Within PBEsol on HSE06 geometries, the complex formed by a substitutional lithium impurity at the aluminum site and a nitrogen monovacancy (Li_{Al}–V_{N}) in wurtzite AlN (q = -2, S = 1/2, approximate Cs symmetry) is found to have an integrated spin density summed over all Al sites of 0.69 electrons, an integrated spin density summed over all Li sites of 0.02 electrons and an integrated spin density summed over all N sites of 0.28 electrons.